First-principles data

formula  symmetry  system  method  average ¹⁷O isotropic shielding [ppm]  spread in oxygen-17 nuclear shielding constants among sites [ppm]
In3Ir(BO3)4  #2  element: O  r²SCAN-L  224  137